## the (-101) surface of monoclinic (P21/c) ZrO2, with water at a chemical potential of -1.0 eV from a free molecule's energy at 0 K, lowest termination found
r2SCAN+rVV10 results
remark: not checked against measurements
water coverage: 8.5 H2O per nm²

## monoclinic HfO2 (P21/c) (110) surface, with water at a chemical potential of -1.0 eV from a free molecule's energy at 0 K, lowest termination found
r2SCAN+rVV10 results
remark: not checked against measurements
water coverage: 7.9 H2O per nm²